DFT results

| Crystal | Symmetry | Functional | Total magnetic moment per atom [μB per atom] |
|---|---|---|---|
| ZrTaN3 | Pnma | r²SCAN | 0.00 |
| WOCl2 | C2/c | r2SCAN+U | 0.00 |
| Cs2AgAsI6 | P-3m1 | r2SCAN+rVV10 | 0.00 |
| Bi2ThO4Se | P4/mmm | r²SCAN | 0.00 |